DFT results

| compound | case | functional | remark | smallest bond length d(Mo–Mo) [angstrom] | longest Mo–Mo bond length [angstrom] | bond length between surface Mo and adsorbate Co [angstrom] |
|---|---|---|---|---|---|---|
| bare Mo(110) | surface Mo atom (bonded to 10 Mo, and to Co of the adsorbate; 0.1 Å above the adsorbate-free surface's top heavy atom) beside the adsorbed product of the step CoCp(CO)2 → Co(C5H5)(CO)* + CO*, coverage 0.89 per nm² | r2SCAN+rVV10 | the product may have lower forms | 2.65 | 3.28 | 2.62 |